Calculated properties

hydroxylated (-111) surface of monoclinic HfO₂ with terminal and bridging OH coverages of 2.3 and 2.3 nm⁻², respectively, reaction O-H* + Hf(NEtMe)4 → O-Hf(NEtMe)3* + HNEtMe (Hf(NEtMe)4 = tetrakis(ethylmethylamido)hafnium), 1.31 nm² cell by r²SCAN+rVV10 -> q_B(reacting H, TS) from Bader charge analysis 0.57 e, q_B(reacting Hf, TS) from Bader charge analysis 2.57 e, q_B(reacting N, TS) from Bader charge analysis -1.21 e